First-principles data

crystal; symmetry; theory; mean Ag Bader volume [Å^3]; mean Sr Bader volume [Å^3]; mean Ge Bader volume [Å^3]; mean Te Bader volume [Å^3]
Ag2GeSrTe4; I222; r2SCAN+rVV10; 23.1; 21.3; 19.1; 39.3